First-principles data

Within SevenNet-l3i5+D3(BJ) (machine-learned potential), trigonal TiZr2S4Se2 (P3m1) is found to have a mean atomic volume of 21.6 Å³/atom.
MgCd6ZnS8 (P-42m) was studied in DFT-PBEsol, where its electron band mass equals 0.15 m₀.
Within DFT (r2SCAN), rhombohedral Ti3La4O12 (R-3) (applied [11-20]–[1-100] shear of +1.8%) is found to have an electron band mass of 1.72 m₀.
tetragonal Pb2GaIn9 (P4/mmm) (+1% (010) biaxial strain) was studied in DFT-PBEsol, where its density of states N(E) averaged over approximately E_F ± 0.4 eV equals 0.479 states/eV per atom and its average in-plane stress (tensile positive) equals 0.782 GPa.
Within DFT (r2SCAN), Zr2BC (Cmcm) (on the lattice of Zr2BN) is found to have a Θ_D (elastic) of 685.9 K.
NaHg (Pmma) (at 4 GPa, started as Cmcm) was studied in PET-OMat-S (machine-learned potential), where its enthalpy difference with respect to the Pmma structure equals 0.000 meV per atom.
Within hybrid DFT (HSE06), orthorhombic WVTa4 (Pmma) is found to have a calculated bandgap energy of 0.00 eV.
monoclinic Mo3Ti4 (Cm) (-1% (010) biaxial strain) was studied in HSE12, where its density of states N(E) averaged over approximately E_F ± 0.2 eV equals 0.674 states/eV per atom.
Ba3Mg2Cu2As4 (P-3m1) (-1% uniaxial strain along [11-20]) was studied in PET-OMAD-S (machine-learned potential), where its total energy per atom referenced to zero strain equals 0.653 meV per atom and its uniaxial tensile stress (negative in compression) equals -0.832 GPa.
orthorhombic Sc4P2SbAsO16 (Immm) (uniaxial strain ∥ [010]: +2.4%) was studied in SevenNet-l3i5 (machine-learned potential), where its total energy per atom referenced to zero strain equals 5.754 meV per atom and its uniaxial tensile stress (negative in compression) equals 6.871 GPa.
Within B1WC, trigonal Al4Ga2P5As (P3m1) is found to have a calculated bandgap energy of 2.07 eV.
monoclinic Mn6Mo2CrSi3 (C2/m) was studied in DFT (r2SCAN), where its ΔE_f equals -0.05 eV atom⁻¹.